When thiophene adsorbed on amorphous SiO2 with 4.1 F per nm² (coverage 0.69 per nm², intact) is calculated with rev-vdW-DF2//r2SCAN+rVV10 (remark: not checked against measurements; one small patch, and a learned potential made the glass; the surface is metastable, as it has a lower form), the E_slab+ads − E_slab − E_ads,free is -0.44 eV.
We ran LAK ΔSCF on r2SCAN geometries on a Zn atom (neighbours O at 1.87, 1.89, 2.09 and 2.12 Å; nearest metal In at 2.93 Å; 2.89 Å from the defect) at interstitial H (charge +1; as a hydroxyl; nearest metals In at 2.8 Å, Zn at 2.9 Å, In at 3.0 Å, Zn at 3.0 Å and In at 3.1 Å) in low-density amorphous structure of InGaZnO4 at 5.24 grams per cubic centimetre (remark: not checked against measurements; a learned potential made the glass; includes a lasting rearrangement of the glass; without the cell's charged background, about 0.2 eV higher per unit of positive charge) and found that its Zn 2p XPS binding energy shift vs. the mean over Zn atoms in the defect-free film is 0.13 eV.